Simulation summary

compound	system	method	remark	result
C$_{2}$H$_{2}$(a) → CHC(a) + H(a) on the Ir(100) facet	-	harmonic transition-state theory on RPBE//rev-vdW-DF2	-	log10 of the forward rate constant in s⁻¹ (200 °C) 4.1; log10 of the forward rate constant in s⁻¹ (300 °C) 5.7; log10 of the forward rate constant in s⁻¹ (400 °C) 6.9; log10 of the backward rate constant in s⁻¹ (300 °C, per site at unit coverages) 6.6; log10 of the reaction probability per collision from the gas (300 °C) 0.0
the reaction CH3OH* → CH3* + OH* on Mo(110) precovered with 1.7 C6H6 per nm²	1.75 nm² cell	harmonic transition-state theory on r2SCAN+rVV10//rev-vdW-DF2	the same calculation in rev-vdW-DF2 missed its lab check on clean surfaces' barriers; the program warned about an electronic state	log10 of the forward rate constant in s⁻¹ (200 °C) 4.7; log10 of the forward rate constant in s⁻¹ (300 °C) 6.3; log10 of the forward rate constant in s⁻¹ (400 °C) 7.5; log10 of the backward rate constant in s⁻¹ (300 °C, per site at unit coverages) -12.2
reaction Ru(Me-amd)2(CO)* → Ru(Me-amd)2* + CO* on Al/Ru-terminated RuAl(110)	Me-amd: N,N'-dimethylacetamidinate	harmonic transition-state theory on optB88-vdW//rev-vdW-DF2	the same calculation in rev-vdW-DF2 missed its lab check on barriers; the saddle has no imaginary mode on a rigid slab; the barrier may be too low, as DFT didn't follow the whole path	log10 of the forward rate constant in s⁻¹ (200 °C) 12.5; log10 of the forward rate constant in s⁻¹ (300 °C) 12.7; log10 of the forward rate constant in s⁻¹ (400 °C) 12.8; log10 of the backward rate constant in s⁻¹ (300 °C, per site at unit coverages) 4.9
the reaction CH3OH* → CH3* + OH* on Hf/N-terminated HfN(100)	-	harmonic transition-state theory on optB88-vdW//rev-vdW-DF2	the same calculation in rev-vdW-DF2 missed its lab check on barriers	log10 of the forward rate constant in s⁻¹ (200 °C) 6.1; log10 of the forward rate constant in s⁻¹ (300 °C) 7.4; log10 of the forward rate constant in s⁻¹ (400 °C) 8.4; log10 of the backward rate constant in s⁻¹ (300 °C, per site at unit coverages) -14.7; log10 of the reaction probability per collision from the gas (300 °C) -0.8
dissociation of adsorbed Al(CH$_{3}$)$_{2}$ClI into adsorbed Al(CH$_{3}$)ClI and CH$_{3}$ on the Al-terminated (110) surface of D0₂₃ ZrAl$_{3}$	-	harmonic transition-state theory on RPBE//rev-vdW-DF2	-	log10 of the forward rate constant in s⁻¹ (200 °C) 2.3; log10 of the forward rate constant in s⁻¹ (300 °C) 4.1; log10 of the forward rate constant in s⁻¹ (400 °C) 5.4; log10 of the backward rate constant in s⁻¹ (300 °C, per site at unit coverages) 1.4
the reaction CH3CH(CH3)O* → CH3C(CH3)O* + H* on Si/Ti-terminated Ti5Si3(0001)	-	harmonic transition-state theory on RPBE//rev-vdW-DF2	the program warned about an electronic state; the barrier may be too low, as DFT didn't follow the whole path	log10 of the forward rate constant in s⁻¹ (200 °C) 2.1; log10 of the forward rate constant in s⁻¹ (300 °C) 3.9; log10 of the forward rate constant in s⁻¹ (400 °C) 5.2; log10 of the backward rate constant in s⁻¹ (300 °C, per site at unit coverages) -0.8
reaction Rh(EtCp)(cod)* + O* → Rh(cyclo[C(CHCH3)CHCHCHCH])(cod)* + OH* on Rh(111) precovered with 7.6 O per nm²	1.57 nm² cell, cod: 1,5-cyclooctadiene	harmonic transition-state theory on rev-vdW-DF2	this method missed its lab check on clean surfaces' barriers; includes a transfer of charge that depends on the cell, and is probably overstated; the layer has a lower arrangement that the search missed; the search may have missed a lower arrangement of the layer; a lower minimum lies just before the saddle; may be too fast, as any rise to the separated fragments isn't counted	log10 of the forward rate constant in s⁻¹ (200 °C, per site at unit coverages) 6.6; log10 of the forward rate constant in s⁻¹ (300 °C, per site at unit coverages) 7.6; log10 of the forward rate constant in s⁻¹ (400 °C, per site at unit coverages) 8.4
CH$_{3}$CH(CH$_{3}$)O ligand dissociation Ti(CH$_{3}$CH(CH$_{3}$)O)4* → Ti(CH$_{3}$CH(CH$_{3}$)O)3* + CH$_{3}$CH(CH$_{3}$)O* on the Si-terminated (111) surface of C54 TiSi$_{2}$ at an Cl precoverage of 7.7 nm⁻²	periodic surface cell of 1.82 square nanometres	harmonic transition-state theory on RPBE//rev-vdW-DF2	the surface itself rearranges; an adsorbed state may be short-lived; the layer rearranges into a higher form than its reference, and a lower one may exist; may include a further rebuilding of the surface; may be too fast, as any rise to the separated fragments isn't counted; the reactant is unbound in this method, so this means little	log10 of the forward rate constant in s⁻¹ (200 °C) -29.7; log10 of the forward rate constant in s⁻¹ (300 °C) -23.3; log10 of the forward rate constant in s⁻¹ (400 °C) -18.7